Simulation summary

Crystal, Symmetry, System, Method, Remark, Result
Rb2CaZn2Se4, C2/m, -, HISS, -, calculated VBM–CBM gap 3.18 eV
VZrI6, No. 162, "substitutional Br on the I site, 1 of 18 replaced", PBEsol+DMFT, not the ground state, maximum PM-phase persistent d-shell moment 3.005 μ_B; instantaneous d-shell moment (maximum over sites) 3.149 μ_B